{"compound": "Fe adatom on a free-standing 1H-MoS₂ monolayer with two neighbouring V_S2 column vacancies, top and bottom S missing in each", "method": "r2SCAN+rVV10", "remark": "this method missed its lab check", "binding strength at the deepest site, measured from the isolated atom (positive if bound) [eV]": 4.25, "transition-state energy relative to the isolated atom, for passage through the sheet [eV]": -2.42, "adsorption energy at the most stable site relative to bulk Fe, negative if more stable than the bulk [eV]": 0.64, "transition-state energy for passing through the sheet, relative to bulk Fe [eV]": 2.46, "lowest-energy-site energy with respect to an adatom on the pristine monolayer [eV]": -2.17, "transition-state energy for passing through the sheet, relative to an adatom on the pristine sheet [eV]": -0.35}
{"compound": "one Nb atom on free-standing monolayer 1H-WS2 with one W vacancy", "method": "r2SCAN+rVV10", "remark": "this method missed its lab check", "binding strength at the deepest site, measured from the isolated atom (positive if bound) [eV]": 14.23, "adsorption energy at the most stable site relative to bulk Nb, negative if more stable than the bulk [eV]": -7.47, "lowest-energy-site energy with respect to an adatom on the pristine monolayer [eV]": -12.16}
{"compound": "Zn adatom on free-standing 1H-MoS₂ monolayer with a Mo monovacancy", "method": "r2SCAN+rVV10", "remark": "this method missed its lab check", "binding strength at the deepest site, measured from the isolated atom (positive if bound) [eV]": 3.80, "adsorption energy at the most stable site relative to bulk Zn, negative if more stable than the bulk [eV]": -2.11, "lowest-energy-site energy with respect to an adatom on the pristine monolayer [eV]": -3.60}
{"compound": "cubic Cu", "space_group": "Fm3̄m", "system": "substitutional Cl-F pair (both on Cu sites), 108-site supercell", "method": "PBEsol on rescaled r2SCAN geometries", "remark": "the same calculation in r2SCAN missed its lab check on indium's pairs in Cu and Ag; the two sharing one site, which wasn't tried, may be lower", "maximum binding energy among the configurations examined (attraction positive) [eV]": 0.718}
{"compound": "one Fe atom on a free-standing graphene membrane with a N-substituted one-ring nanopore (6 C atoms missing, 6 rim atoms replaced by N)", "method": "HSE06+rVV10 on r2SCAN+rVV10 geometries", "remark": "the same calculation in r2SCAN+rVV10 missed its lab check", "binding strength at the deepest site, measured from the isolated atom (positive if bound) [eV]": 4.01, "lowest-energy-site energy with respect to an adatom on the pristine monolayer [eV]": -3.87}
{"compound": "Cs adatom on free-standing 1H-MoS₂ monolayer with a Mo monovacancy", "method": "RPBE on r2SCAN+rVV10 geometries", "remark": "the same calculation in r2SCAN+rVV10 missed its lab check", "binding strength at the deepest site, measured from the isolated atom (positive if bound) [eV]": 2.96, "transition-state energy relative to the isolated atom, for passage through the sheet [eV]": 3.10, "lowest-energy-site energy with respect to an adatom on the pristine monolayer [eV]": -1.57, "transition-state energy for passing through the sheet, relative to an adatom on the pristine sheet [eV]": 4.49}
{"compound": "single Re atom on freestanding 1T-SnS₂ monolayer with two S vacancies at nearest sites on opposite faces", "method": "r2SCAN+rVV10", "remark": "this method missed its lab check; a second code binds it more weakly", "binding strength at the deepest site, measured from the isolated atom (positive if bound) [eV]": 6.39}
{"compound": "Sb adatom on a free-standing 1H-WS₂ monolayer with two neighbouring V_S2 column vacancies, top and bottom S missing in each", "method": "HSE06+rVV10 on r2SCAN+rVV10 geometries", "remark": "the same calculation in r2SCAN+rVV10 missed its lab check", "binding strength at the deepest site, measured from the isolated atom (positive if bound) [eV]": 3.58, "transition-state energy relative to the isolated atom, for passage through the sheet [eV]": -0.17, "lowest-energy-site energy with respect to an adatom on the pristine monolayer [eV]": -3.30, "transition-state energy for passing through the sheet, relative to an adatom on the pristine sheet [eV]": 0.11}
{"compound": "one Li atom on free-standing graphene with a trivacancy", "method": "RPBE on r2SCAN+rVV10 geometries", "remark": "the same calculation in r2SCAN+rVV10 missed its lab check", "binding strength at the deepest site, measured from the isolated atom (positive if bound) [eV]": 2.96, "transition-state energy relative to the isolated atom, for passage through the sheet [eV]": -2.47, "lowest-energy-site energy with respect to an adatom on the pristine monolayer [eV]": -1.93, "transition-state energy for passing through the sheet, relative to an adatom on the pristine sheet [eV]": -1.44}
{"compound": "lone Nb atom on a free-standing graphene membrane with a 21.8° tilt grain boundary consisting of pentagons and heptagons", "method": "r2SCAN+rVV10", "remark": "this method missed its lab check", "binding strength at the deepest site, measured from the isolated atom (positive if bound) [eV]": 2.06, "transition-state energy relative to the isolated atom, for passage through the sheet [eV]": 2.19, "adsorption energy at the most stable site relative to bulk Nb, negative if more stable than the bulk [eV]": 4.70, "transition-state energy for passing through the sheet, relative to bulk Nb [eV]": 8.95, "lowest-energy-site energy with respect to an adatom on the pristine monolayer [eV]": -0.81, "transition-state energy for passing through the sheet, relative to an adatom on the pristine sheet [eV]": 3.43}
{"compound": "one Co atom on free-standing pristine monolayer 1T-TiS2", "method": "rev-vdW-DF2 on r2SCAN+rVV10 geometries", "remark": "the same calculation in r2SCAN+rVV10 missed its lab check", "binding strength at the deepest site, measured from the isolated atom (positive if bound) [eV]": 4.46, "transition-state energy relative to the isolated atom, for passage through the sheet [eV]": -2.75}
{"compound": "one Pd adatom on freestanding monolayer h-BN with a single V_B, in-plane lattice expanded by 4% biaxially", "method": "rev-vdW-DF2 on r2SCAN+rVV10 geometries", "remark": "the same calculation in r2SCAN+rVV10 missed its lab check", "binding strength at the deepest site, measured from the isolated atom (positive if bound) [eV]": 6.04, "transition-state energy relative to the isolated atom, for passage through the sheet [eV]": -5.03, "lowest-energy-site energy with respect to an adatom on the pristine monolayer [eV]": -4.73, "transition-state energy for passing through the sheet, relative to an adatom on the pristine sheet [eV]": -3.73}
{"compound": "Co adatom on freestanding pristine 1H-WSe₂ monolayer, biaxially stretched by 4%", "method": "rev-vdW-DF2 on r2SCAN+rVV10 geometries", "remark": "the same calculation in r2SCAN+rVV10 missed its lab check", "binding strength at the deepest site, measured from the isolated atom (positive if bound) [eV]": 3.01, "transition-state energy relative to the isolated atom, for passage through the sheet [eV]": -1.95}
{"compound": "pristine free-standing h-BN monolayer with one O atom on its surface", "method": "HSE06-D3(BJ) on r2SCAN+rVV10 geometries", "remark": "barely checked against measurements", "energy released on binding the free atom at its most stable site [eV]": 1.40, "energy relative to ½ O2 (at its deepest site) [eV]": 1.28}
{"compound": "one Au atom on free-standing graphene with a six-atom hole (one ring) whose 6 rim atoms each carry one F", "method": "RPBE on r2SCAN+rVV10 geometries", "remark": "the same calculation in r2SCAN+rVV10 missed its lab check; a lower state that displaces an atom of the sheet isn't counted", "binding strength at the deepest site, measured from the isolated atom (positive if bound) [eV]": -0.24, "lowest-energy-site energy with respect to an adatom on the pristine monolayer [eV]": 0.03}
{"compound": "Cr adatom on free-standing 1L 1H-MoSe₂ with one top-face Se atom exchanged for O", "method": "r2SCAN+rVV10", "remark": "this method missed its lab check", "binding strength at the deepest site, measured from the isolated atom (positive if bound) [eV]": 1.44, "transition-state energy relative to the isolated atom, for passage through the sheet [eV]": 0.71, "adsorption energy at the most stable site relative to bulk Cr, negative if more stable than the bulk [eV]": 2.31, "transition-state energy for passing through the sheet, relative to bulk Cr [eV]": 4.46, "lowest-energy-site energy with respect to an adatom on the pristine monolayer [eV]": -0.28, "transition-state energy for passing through the sheet, relative to an adatom on the pristine sheet [eV]": 1.87}
{"compound": "W adatom on free-standing 1L 1H-WSe₂ with one top-face Se atom exchanged for O", "method": "r2SCAN+rVV10", "remark": "this method missed its lab check; a lower state that displaces an atom of the sheet isn't counted", "binding strength at the deepest site, measured from the isolated atom (positive if bound) [eV]": 3.32, "adsorption energy at the most stable site relative to bulk W, negative if more stable than the bulk [eV]": 5.04, "lowest-energy-site energy with respect to an adatom on the pristine monolayer [eV]": -2.14}
{"compound": "one Ag atom on freestanding single-layer graphene hosting a DV(555-777) defect", "method": "HSE06+rVV10 on r2SCAN+rVV10 geometries", "remark": "the same calculation in r2SCAN+rVV10 missed its lab check", "binding strength at the deepest site, measured from the isolated atom (positive if bound) [eV]": 1.04, "transition-state energy relative to the isolated atom, for passage through the sheet [eV]": 5.36, "lowest-energy-site energy with respect to an adatom on the pristine monolayer [eV]": -0.86, "transition-state energy for passing through the sheet, relative to an adatom on the pristine sheet [eV]": 5.53}
{"compound": "one Ti atom on free-standing single-layer h-BN with a tetravacancy (one N and its three neighbours) having 6 H-terminated rim atoms, one H each", "method": "r2SCAN+rVV10", "remark": "this method missed its lab check", "binding strength at the deepest site, measured from the isolated atom (positive if bound) [eV]": 0.91, "transition-state energy relative to the isolated atom, for passage through the sheet [eV]": 0.16, "adsorption energy at the most stable site relative to bulk Ti, negative if more stable than the bulk [eV]": 3.97, "transition-state energy for passing through the sheet, relative to bulk Ti [eV]": 5.03, "lowest-energy-site energy with respect to an adatom on the pristine monolayer [eV]": -0.07, "transition-state energy for passing through the sheet, relative to an adatom on the pristine sheet [eV]": 0.99}
{"compound": "single Re atom on freestanding 1T-HfS₂ monolayer with two S vacancies at nearest sites on opposite faces", "method": "rev-vdW-DF2 on r2SCAN+rVV10 geometries", "remark": "the same calculation in r2SCAN+rVV10 missed its lab check; a second code binds it more weakly", "binding strength at the deepest site, measured from the isolated atom (positive if bound) [eV]": 5.62, "transition-state energy relative to the isolated atom, for passage through the sheet [eV]": -4.62}
{"compound": "isolated Ru atom on unsupported graphene with a divacancy whose rim has 4 C sites occupied by N", "method": "RPBE on r2SCAN+rVV10 geometries", "remark": "the same calculation in r2SCAN+rVV10 missed its lab check", "binding strength at the deepest site, measured from the isolated atom (positive if bound) [eV]": 5.88, "transition-state energy relative to the isolated atom, for passage through the sheet [eV]": -5.77, "lowest-energy-site energy with respect to an adatom on the pristine monolayer [eV]": -4.96, "transition-state energy for passing through the sheet, relative to an adatom on the pristine sheet [eV]": -4.85}
{"compound": "one Pd atom on free-standing graphene with a Stone-Wales defect", "method": "r2SCAN+rVV10", "remark": "this method missed its lab check", "binding strength at the deepest site, measured from the isolated atom (positive if bound) [eV]": 1.96, "adsorption energy at the most stable site relative to bulk Pd, negative if more stable than the bulk [eV]": 2.47, "lowest-energy-site energy with respect to an adatom on the pristine monolayer [eV]": -0.45}
{"compound": "one Fe atom on free-standing monolayer h-BN with a six-atom hole (one ring)", "method": "r2SCAN+rVV10", "remark": "this method missed its lab check", "binding strength at the deepest site, measured from the isolated atom (positive if bound) [eV]": 5.18, "adsorption energy at the most stable site relative to bulk Fe, negative if more stable than the bulk [eV]": -0.29, "lowest-energy-site energy with respect to an adatom on the pristine monolayer [eV]": -4.78}
{"compound": "lone Al atom on a substrate-free h-BN monolayer having a single vacancy at an B site", "method": "r2SCAN+rVV10", "remark": "this method missed its lab check", "binding strength at the deepest site, measured from the isolated atom (positive if bound) [eV]": 11.13, "transition-state energy relative to the isolated atom, for passage through the sheet [eV]": -10.79, "adsorption energy at the most stable site relative to bulk Al, negative if more stable than the bulk [eV]": -7.39, "transition-state energy for passing through the sheet, relative to bulk Al [eV]": -7.06, "lowest-energy-site energy with respect to an adatom on the pristine monolayer [eV]": -10.83, "transition-state energy for passing through the sheet, relative to an adatom on the pristine sheet [eV]": -10.49}